Sr₄SeTe₃ (#65), +2.4% uniaxial strain along [100], other dimensions held by PBEsol (remark: doubtful) => conduction-band effective mass 0.35 m₀
calcium manganese chloride (CaMnCl₆) (#148) by WC => conduction-band effective mass 2.99 m₀
magnesium zinc mercury sulfide (MgZn₂HgS₄) (#82) by PBEsol => conduction-band effective mass 0.16 m₀
RbBrI₆ (#166) by LDA => conduction-band effective mass 0.21 m₀
C6H8N2O2 (P21/c) by r2SCAN+rVV10 => conduction-band effective mass 2.54 m₀
C₂H₆N₄Se₂ (#14), +1.5% biaxial strain in the (001) plane by rVV10 => conduction-band effective mass 2.71 m₀
GaB3NPAs2 (Cm) by MGGAC => conduction-band effective mass 0.42 m₀
Ga₃AlSe₂S₂ (#156) by r2SCAN => conduction-band effective mass 0.53 m₀
magnesium mercury zinc telluride (MgHg₂ZnTe₄) (#115), +1% uniaxial strain along [001], other dimensions held by r2SCAN => conduction-band effective mass 0.07 m₀
KMg₄PAs₂ (#123), at 2 GPa by TASK => conduction-band effective mass 0.35 m₀
rhodium bismuth sulfide (RhBiS) (#198), at 3 GPa by mBJ (remark: doubtful) => conduction-band effective mass 0.54 m₀
Tl₂SeCl₄Br₂ (#139), +3% biaxial strain in the (001) plane, other dimensions held by PBEsol => conduction-band effective mass 0.47 m₀
SnPb7Se4Te4 (Pm) by rev-vdW-DF2 (remark: doubtful) => conduction-band effective mass 0.12 m₀
aluminium nitride (#225), -2% uniaxial strain along [110] by HSE06 (remark: doubtful) => conduction-band effective mass 0.38 m₀
magnesium lead mercury sulfide (Mg₂PbHg₄S₇) (#160) by TASK => conduction-band effective mass 0.20 m₀
BaSrCl4 (P4/mmm), +1.6% biaxial strain in the (110) plane by HSE06 => conduction-band effective mass 0.47 m₀
YLa₂O₄Cl (#123) by SOGGA => conduction-band effective mass 0.60 m₀
C₆H₃Cl₂NO₂ (#11), at 6 GPa by PBEsol+D3 (remark: doubtful: the result may have an error that comes from the set-up or the analysis) => conduction-band effective mass 2.50 m₀
C₅H₈S₃ (#15) by r2SCAN+D3(BJ) => conduction-band effective mass 2.39 m₀
cadmium carbodiimide (#166), -2.4% biaxial strain in the (0001) plane, other dimensions held by HSE06 => conduction-band effective mass 0.67 m₀
Ga₃Al₅PAs₇ (#6), on the lattice of In3Al5PAs7 by r2SCAN => conduction-band effective mass 0.10 m₀
Sr₂TeSe₂ (#139), at 2 GPa by rMS-RPBEl => conduction-band effective mass 0.32 m₀
BaTiO3 (I4/m) by PBEsol (remark: doubtful) => conduction-band effective mass 1.68 m₀; vs experiment: BaTiO3 (phase not stated): electron mass 10 m_e (smallest effective mass, slightly oxygen-deficient)
barium calcium hafnium oxide (BaCaHf₂O₆) (#225), on the lattice of BaSrHf2O6 by MS1 => conduction-band effective mass 0.50 m₀